Simulation summary

| compound | symmetry | case | method | result |
|---|---|---|---|---|
| NaSr6In2O6 | I4/mmm | - | r2SCAN meta-GGA | volume 19.1 Å³/atom |
| SiI2 | R-3m | (10-17) surface | r²SCAN+D4 | surface energy 0.14 J/m2 |
| hexagonal GeSiBr | P6_3/mmc | start: r²SCAN | GW (G₀W₀@r²SCAN) | computed band gap 1.78 eV |
| Cs2SiTe3 | C2/m | - | r²SCAN+rVV10 | volume 43.6 Å³/atom |